Computed values

Q: What does B1WC give for Mg4Si3GeP2As6 in P1?
A: The computed VBM–CBM gap is 1.97 eV.

Q: What does HSEsol give for CrSeI in Pmmn?
A: The computed VBM–CBM gap is 0.87 eV.

Task: estimate the HSE06 result for a (11-20) film of RhCo3Pt (about 8 Å thick, with Cu for the outermost Rh).
Answer: computed VBM–CBM gap 0.00 eV

Task: estimate the r2SCAN result for the (100) surface of RuPS in P21/c (16.0 Å film).
Answer: computed VBM–CBM gap 0.54 eV